compound & space group & functional & V/N [Å^3/atom] \\
\hline
Fe$_{8}$Al & R$\bar{3}$, #148 & DFT (r2SCAN) & 11.8 \\
Gd$_{3}$CoGe$_{2}$ & Pnma, #62 & DFT (r2SCAN) & 22.9 \\